Formula & System & Method & Remark & Ionization potential [eV] \\
\hline
Cd1 O1 & 2D sheet, +2.4% in-plane biaxial strain & rSCAN & - & 4.54 \\
Ge1 I2 La1 Y1 & 2D sheet, +0.75% in-plane biaxial strain & HSE06@PBE & doubtful & 5.01 \\
Hf1 S2 & 2D sheet & DFT (LDA) & - & 6.40 \\
B1 P1 & 2D sheet & DFT (PBEsol) & - & 5.16 \\
Ca1 H4 O4 Zn1 & 2D sheet, +0.5% in-plane biaxial strain & DFT (PBE) & - & 4.38 \\
Bi2Te3 & sheet & HSE06@PBE & - & 5.71 \\
I2 Pb1 & 2D sheet & TPSS & - & 6.53 \\
Sb2 Te3 & 2D sheet & hybrid DFT (HSE06) & - & 5.34 \\
Bi2 Se3 & 2D sheet & HSE06@PBE & - & 6.34 \\
ordered GaTe₀.₅Se₀.₅ & 2D sheet & DFT (LDA) & doubtful & 5.62 \\
Br2 Mn1 & 2D sheet & DFT (PBEsol) & not the ground state & 5.77 \\
Ge2CO2 & sheet & DFT (PBEsol) & - & 7.54 \\